DFT results

| formula | system | theory | result |
|---|---|---|---|
| the first transition state in the aqueous cleavage of the In-O bond of InCl2(H2O)-OIn(OH)2(H2O) (a cluster model of In2O3) by HCl | 3 further explicit waters, etchant at 1 mol/L, its parts already together, a path on which the metal first binds the new group; at this point: In-Cl forms | ωB97M-V/SMD//B3LYP-D4 | Wiberg bond index of the In–O bond to the leaving group 0.37; q_IAO(central In) 1.27 e; IAO partial charge of the leaving oxygen atom -0.89 e; Wiberg bond index of the forming In–Cl bond 0.21 |
| transition state 1 for breaking the In–O bond of the In2O3 model cluster In(OH)F(H2O)–OIn(OH)2(H2O) by H2O2 in aqueous solution, with the O–O bond of H2O2 staying intact | 3 further explicit waters, etchant at 1 mol/L, a path on which the metal first binds the new group; at this point: In-O forms | ωB97M-V/SMD//B3LYP-D4 | Wiberg bond index of the In–O bond to the leaving group 0.36 |
| second intermediate in the aqueous cleavage of the In-O bond of In(OH)2(H2O)-OIn(OH)2(H2O) (a cluster model of In2O3) by acetic acid | 3 further explicit waters, etchant at 1 mol/L, a path on which the metal first binds the new group; at this point: with the bond whole and a new group other than water on the metal | ωB97M-V/SMD//B3LYP-D4 | Wiberg bond index of the In–O bond to the leaving group 0.40; q_IAO(central In) 1.56 e; IAO partial charge of the leaving oxygen atom -0.90 e |